First-principles data

With r2SCAN on r2SCAN+rVV10 geometries, we obtain for a free-standing (100) film of 6 cation layers cut from non-polar orthorhombic (Pbcn) HfO2 (indexed on a 4.9 × 5.7 × 5.2 Å cell, with 1 HF taken up on each face per 30 Å² cell) (remark: not checked against measurements) a surface formation energy (mean of both faces, relative to the crystal and free HF at 0 K) of 0.67 J m-2, a total energy referenced to the bulk monoclinic (P21/c) crystal and isolated HF molecules at T = 0 K of 299.6 meV per cation, a bulk energy of the parent phase with respect to monoclinic P21/c bulk of 92.7 meV per cation and a [E(slab + n HF) − E(bare slab) − n E(HF)]/n of -2.682 eV.
With r2SCAN ΔSCF on HSE06 geometries, we obtain for an O atom (bonded to 1 Si at 1.69 Å, 1 Zr at 2.20 Å and 1 Hf at 2.48 Å; 2.0 Å from the defect's centre; 0.1 Å into the amorphous SiO2 from the interface) at an O vacancy (charge +2; 1.8 Å into the orthorhombic Hf0.5Zr0.5O2 from the interface) in a stack of o-Hf₀.₅Zr₀.₅O₂(100) on a-SiO₂ (remark: atoms' shifts narrowly missed their lab check; one small model of the interface; the alloy is an ordered stand-in) a defect-induced shift in the O 1s binding energy of the same atom of 1.38 eV.
Calculations on adsorbed Al(Me-amd)(CH₃)₂ on NiAl(110) with Al/Ni termination (Me-amd: N,N'-dimethylacetamidinate) with rev-vdW-DF2 yield a shortest Al–Ni bond length between adsorbate and surface of 2.57 Å, a nearest-neighbour distance from adsorbate Al to surface Al of 2.90 Å, a shortest N–Al bond length between adsorbate and surface of 2.01 Å, an internal Al-C bond length of the adsorbate of 2.00 Å, a max. C-N bond length (adsorbate) of 1.48 Å and a d(C–C) in the adsorbate of 1.50 Å.
Calculations on a Ga atom (bonded to 4 O; to 5 O without the defect; 2.30 Å from the defect) at an O vacancy holding one H (charge -1; as H on metal; the missing O was bonded to 3 Ga; nearest metals Ga at 1.9 Å, Ga at 1.9 Å, Ga at 2.3 Å, Zn at 3.2 Å and Ga at 3.3 Å) in amorphous Ga-Zn-O with Ga:Zn = 2:1 with HSE06 on r2SCAN geometries (remark: such values missed their lab check; a learned potential made the glass; metals trap two of the electrons, and in HSE06 such forms are almost never as stable as charge +1) yield a C_Q (e²qQ/h) of ⁷¹Ga of 14.8 MHz.
Calculations on the reaction C2H5* → H* + C2H4(g) (β-hydride elimination; the group's β H atom goes to a surface P atom that is bonded to its site) at the two atoms of one dimer (Ga-C2H5 and bare P) on mixed-dimer (2×4) reconstruction of otherwise bare GaP(001) (2.36 nm² surface cell) with transition-state theory on RPBE//r2SCAN+rVV10 (remark: not checked against measurements) yield a log10[k(400 °C)/s⁻¹] of 5.4, a log10[k(550 °C)/s⁻¹] of 6.8 and a log10[k(700 °C)/s⁻¹] of 7.8.
Calculations on a surface Al atom (bonded to F and 3 O; 1.6 Å below the adsorbate-free surface's top heavy atom) beside intact adsorbed HBr on amorphous Al2O3 with 7.2 F per nm² (coverage 0.90 per nm²) with r2SCAN+rVV10 (remark: one small patch, and a learned potential made the glass; the surface is metastable, as it has a lower form; a bond of the surface opens) yield a bond distance R(Al–F) of 1.65 Å, a smallest bonded Al–O distance of 1.76 Å and a maximum bond distance r_max(Al–O) of 1.86 Å.
With HSE06 on r2SCAN geometries, we obtain for an In atom (neighbours O at 2.06, 2.09, 2.18, 2.20 and 2.23 Å; nearest metal Zn at 2.95 Å; 6.76 Å from the defect) at an O vacancy holding one H (charge 0; as H on metal; the missing O was bonded to 1 In, 1 Ga and 1 Zn; nearest metals In at 1.7 Å, Zn at 2.2 Å, Zn at 3.2 Å, In at 3.4 Å and Ga at 3.4 Å) in amorphous InGaZnO4 of low density (4.75 g/cm³) (remark: not checked against measurements; a learned potential made the glass; this method's Ga and In couplings were 30 to 70% too small in two measured radicals; the isotropic part lacks core polarization; this form is never the stable one in HSE06) an isotropic hyperfine parameter a for In-115 of 20.6 MHz, an A_min(¹¹⁵In) (hyperfine principal value of smallest magnitude) of 20.4 MHz, a ¹¹⁵In hyperfine interaction along the principal axis of second-strongest coupling of 20.5 MHz and an A_max(¹¹⁵In) (hyperfine principal value of largest magnitude) of 20.9 MHz.
With r2SCAN+rVV10, we obtain for single Bi atom on freestanding pristine monolayer 1H-MoSe₂ (remark: not checked against measurements; assumes that the spin changes freely) an energy barrier for passing through the monolayer from the landing site of 5.80 eV.
Calculations on an amorphous SiO₂ MIM capacitor with (110)-oriented Mo electrodes, 1.8 added O atoms per nm² and one Mo replaced by Si (electrode plane in contact with the oxide, interface 1, first shell of 6 Mo + 2 O, defect coverage 8.9×10¹³ cm⁻²) with LAK (remark: one site in one model; includes another atom's leaving its site; includes a wider rearrangement of the stack; only its sign was checked against measurements) yield an electron barrier shift (positive for an increase in effective work function) of 0.00 eV.
Calculations on one H2 molecule on free-standing pristine monolayer h-BN (noncovalently adsorbed) with r2SCAN+rVV10 yield a theoretical E_LUMO − E_HOMO at Γ (72 sheet atoms per periodic cell) of 5.21 eV.
With r2SCAN with half a core hole, we obtain for an O atom (neighbours Zn at 1.92 Å (which has 4 O), Zn at 2.01 Å (5 O), In at 2.06 Å (4 O), Zn at 2.07 Å (5 O)) in amorphous In-Ga-Zn-O (In:Ga:Zn = 2:1:2) (defect-free quenched configuration #1, spectral broadening 1 eV, measured ZnO peak used as the energy calibration standard) (remark: such values missed their lab check; a learned potential made the glass) an oxygen K-edge XAS onset (0.25 Mb cross-section threshold) of 531.68 eV, an O K-edge XAS centroid (528–548 eV) of 538.89 eV, a location of the 1st of 3 maxima in the O K-edge absorption cross-section of 537.3 eV, a position of the 2nd of 3 oxygen K-edge absorption peaks of 543.8 eV and an oxygen K-edge NEXAFS peak position (3rd peak out of 3) of 546.4 eV.
Calculations on substitutional Ni at the Ru site of the Σ5 (310)[001] symmetric tilt grain boundary in CsCl-type RuAl (segregation site: most open Ru, boundary area per solute atom = 0.84 nm²) with r²SCAN (remark: not checked against measurements) yield an energy of the segregated solute minus that of the solute on a substitutional site in bulk RuAl of 0.46 eV.
With PBEsol + Kubo-Greenwood, we obtain for Mo randomly substituted for Si in Mo1 Si2 (space group I4/mmm) (5.8 defects per 100 lattice sites, i.e. 9% of the Si sublattice, static lattice, directionally averaged) (remark: not checked against measurements; the true value may be far higher, owing to localization; the host has few or slow carriers, so it may be off severalfold; run without spin, though such a defect may be magnetic) an electrical resistivity in the T → 0 limit of 394 micro-ohm cm and a ρ_res/c (c = defect concentration) of 68 μΩ cm per % of sites.
With PBEsol, we obtain for diffusion of the Si_Al-V_Al complex in wurtzite AlN (path: the lowest for long-range travel within one plane, charge -2) (remark: not checked against measurements) a diffusion energy barrier of 3.03 eV.
With ωB97X-D3(BJ), we obtain for the gas-phase ligand exchange Co(CH2CHCH2)(CO)3 + SiH2Cl2 → CoH(CO)3 + SiHCl2CH2CHCH2 an activation entropy ΔS‡ at 298 K and 1 bar for the singlet pathway from isolated reactants of -176.1 J/(mol K) and a ΔZPVE from the separated reactants to the singlet TS of 1.2 kJ/mol.
With HSE06 on r2SCAN+rVV10 geometries, we obtain for wurtzite-structure GaN with 16.7% of its cation sites occupied by B ((0001) film, biaxial strain ε = -2%, one Ga₄₀B₈N₄₈ quasirandom cell, lowest-lying unconstrained +P to −P path found, 48 f.u.) (remark: not checked against measurements) a polarization switching barrier of 106.9 meV per formula unit.
With rev-vdW-DF2//r2SCAN+rVV10, we obtain for NH₃ adsorbed on Ge(110)-(1×1)-H with monolayer H termination of the top Ge atoms (molecularly adsorbed at 0.74 per nm²) (remark: not checked against measurements) an adsorption energy, defined as E(adsorbate/surface) − E(surface) − E(free adsorbate) of -0.15 eV.
Calculations on Rh2 Si1 (space group Pnma) ((001) surface orientation, [010] transport direction, no grain boundaries, purely diffuse surface scattering) with r2SCAN + a Boltzmann size-effect model (remark: not checked against measurements; its bulk resistivity comes from a calculation that missed its lab check) yield an electrical resistivity as a 5 nm thin film at 295 K of 78.4 micro-ohm cm, an electrical resistivity as a 10 nm thin film at 295 K of 70.8 micro-ohm cm and an electrical resistivity as a 20 nm thin film at 295 K of 67.0 micro-ohm cm.
Calculations on interstitial silicon in zinc-blende SiGe (space group F4̄3m) (atomically ordered alloy, global-minimum geometry for each charge state q) with DD-r2SCAN (remark: not checked against measurements) yield a V_rel (q = +2, EF = VBM) of 16.1 Å3, a relaxation volume for q = +2, EF at the CBM of 10.9 Å3, a linear strain dependence of the formation energy under in-plane biaxial tension on (001), defect charge +2, Fermi level pinned at the valence band edge of -113 meV/% and a dE^f/dε under [110] uniaxial tension, charge state +2, EF = EV of -55 meV/%.
Calculations on B2H6 adsorbed on Ru(0001), with a full layer of H in fcc hollows (coverage 0.99 per nm², intact) with vdW-DF2 (remark: not checked against measurements) yield an adsorption energy, defined as E(adsorbate/surface) − E(surface) − E(free adsorbate) of -0.22 eV.
With r2SCAN+rVV10, we obtain for a gain peak (mostly the antisymmetric C-H stretch of CH3 bonded to N; the higher in wavenumber of 2 such) in the infrared difference spectrum (after less before, reacting groups only, field normal to the surface, 20 cm-1 line width) of the step Si-H* + HfCp(NMe2)3 → Si-Hf(C5H5)(NMe2)2* + HNMe2 on H/Si(100)-(2×1) at 1 ML coverage (one H on each dimerized Si) (cell area 1.2 nm²) (remark: not checked against measurements; this method's intensities are noisy on Si and Ge, and weak ones by twofold or more; the product may have lower forms) an increase in infrared intensity per cell (equivalent single line of the same height) of 2.8 km/mol.
With ωB97X-D3(BJ), we obtain for the gas-phase oxidative addition Co(CO)2(NO) + Si2H6 → Co(SiH3)2(CO)2(NO) (remark: spin-contaminated) a S(TS) − ΣS(isolated starting reactants) at 298 K and 1 bar for step 1 of 2 on the singlet path of -168.9 J/(mol K) and a zero-point vibrational energy (ZPVE) of the transition state relative to the separated reactants for singlet step 1 of 2 of 5.1 kJ/mol.
With harmonic transition-state theory on rev-vdW-DF2, we obtain for the reaction cyclo[CCCH2CHCHCCHCH]* → cyclo[CCCHCHCCHCHCH]* + H* on Rh(111) (remark: this method missed its lab check on barriers) a log10 of the forward rate constant in s⁻¹ at 200 °C of 7.0, a log10 of the forward rate constant in s⁻¹ at 300 °C of 8.1, a log10 of the forward rate constant in s⁻¹ at 400 °C of 8.8 and a log10 kb (s⁻¹ per site, unit coverages) at 300 °C of 4.1.
With PBEsol on HSE06 geometries, we obtain for a vacancy of La next to a vacancy of O in hexagonal La2O3 (space group P-3m1) (charge -2, spin 1/2, on the O site with 4 La at a mean 2.39 Å, about Cs symmetry, nucleus: La with 7 O at 2.35 to 2.71 Å, 3.95 Å from the atom with the most spin, mean of 2 alike) (remark: the isotropic part lacks core polarization) an isotropic hyperfine constant a_iso of ¹³⁹La of 16.7 MHz and a b(¹³⁹La) (A∥ = a_iso + 2b) of 0.28 MHz.